| compound | space group | system | functional | remark | result |
|---|---|---|---|---|---|
| ScAgCr2O8 | No. 119 | neutral O-site vacancy (3-fold site), 36-atom cell | RS-DDH | - | calculated energy of the lowest unoccupied state relative to the highest occupied state 1.149 eV; total spin moment m_s of the cell 2 μB; highest spin moment of any atom 1.206 μB |
| wolframite-type magnesium wolframate | - | W-site Re, 1 in 4 | DD-r²SCANH | - | calculated energy of the lowest unoccupied state relative to the highest occupied state 2.831 eV; total spin moment m_s of the cell 1 μB |
| Pb2HfTiO6 | No. 8 | neutral O-site vacancy (site 4 of 4), 30-atom cell | PBEsol0 | - | calculated energy of the lowest unoccupied state relative to the highest occupied state 2.217 eV |
| ordered In0.125Al0.875N | No. 8 | neutral Al-site vacancy (site 2 of 5), 32-atom cell | HSE06 | - | calculated energy of the lowest unoccupied state relative to the highest occupied state 1.440 eV; total spin moment m_s of the cell 3 μB; highest spin moment of any atom 0.646 μB |
| In2Al5As6Sb | R3m | Si substituting for As (site 3 of 6), 4.17% Si | HSE06 | - | calculated energy of the lowest unoccupied state relative to the highest occupied state 0.000 eV |
| ordered Sn0.25Ge0.75 | No. 25 | - | HSE06 | - | calculated energy of the lowest unoccupied state relative to the highest occupied state 0.000 eV |
| Ba2CdBi2 | Cmc21 | - | PBEsol | - | calculated energy of the lowest unoccupied state relative to the highest occupied state 0.066 eV |
| hexagonal GST147 | - | Sb-site Cu (site 1 of 2), 25% Cu | rVV10 | - | calculated energy of the lowest unoccupied state relative to the highest occupied state 0.000 eV |
| GaAl2P3 | P3m1 | neutral Al-on-P antisite (site 2 of 6), 48-atom cell | OFR2 | - | calculated energy of the lowest unoccupied state relative to the highest occupied state 0.000 eV |
| hexagonal tungsten silicide | - | W-site La, 1 in 9 | r²SCAN+rVV10 | - | calculated energy of the lowest unoccupied state relative to the highest occupied state 0.000 eV |
| TiMnPtAl | No. 216 | Pt-site Ir, 1 in 8 | r²SCAN+rVV10 | doubtful: the moment doesn't fit the electron count, so bands are partly filled on this k-mesh | calculated energy of the lowest unoccupied state relative to the highest occupied state 0.000 eV |
| Cu2CdGeS2Te2 | No. 42 | S-site O, 1 in 8 | r²SCAN | - | calculated energy of the lowest unoccupied state relative to the highest occupied state 0.116 eV |
| TiSn3SSe7 | No. 156 | Se-site P (site 4 of 7), 1 in 28 | LDA | doubtful: the moment doesn't fit the electron count, so bands are partly filled on this k-mesh | calculated energy of the lowest unoccupied state relative to the highest occupied state 0.000 eV |
| Rh2BiTe3 | No. 147 | Te-site Se, 1 in 18 | PBEsol | - | calculated energy of the lowest unoccupied state relative to the highest occupied state 0.000 eV |
| Sc2Pd | Fd-3m | Ag substituting for Pd, 1 in 8 | AM05 | - | calculated energy of the lowest unoccupied state relative to the highest occupied state 0.000 eV |
| Ti3Pt2NiSi3 | No. 44 | neutral Si-site vacancy (next to 2 Ni, 2 Pt and 6 Ti), 36-atom cell | r²SCAN+rVV10 | - | calculated energy of the lowest unoccupied state relative to the highest occupied state 0.000 eV |
| Sr3As2 | C2/m | Se substituting for As, 1 in 14 | LDA | - | calculated energy of the lowest unoccupied state relative to the highest occupied state 0.000 eV |
| AuRhO2 | No. 194 | neutral Au interstitial, 32-atom cell | LDA | - | calculated energy of the lowest unoccupied state relative to the highest occupied state 0.000 eV |
| In5AlAs3Sb3 | Pm | - | SCAN | - | calculated energy of the lowest unoccupied state relative to the highest occupied state 0.086 eV |
| InGa4Al2As7 | R3m | neutral Al-on-As antisite (site 5 of 7), 42-atom cell | r²SCAN+D3(BJ) | doubtful: the moment doesn't fit the electron count, so bands are partly filled on this k-mesh | calculated energy of the lowest unoccupied state relative to the highest occupied state 0.000 eV |
| CdHg4Se3Te2 | No. 8 | neutral Te-on-Se antisite defect (site 2 of 3), 30-atom cell | PBEsol | - | calculated energy of the lowest unoccupied state relative to the highest occupied state 0.000 eV |
| CdIn7P4As3Sb | No. 1 | far pair | OFR2 | - | calculated energy of the lowest unoccupied state relative to the highest occupied state 0.000 eV |
| β-diarsenic tritelluride | No. 166 | Te-site Pd (3-fold site), 1 in 21 | HSE06 | - | calculated energy of the lowest unoccupied state relative to the highest occupied state 0.154 eV |
| ScInMn2O6 | No. 146 | - | HSE06 | - | calculated energy of the lowest unoccupied state relative to the highest occupied state 1.125 eV; highest spin moment of any atom 4.423 μB |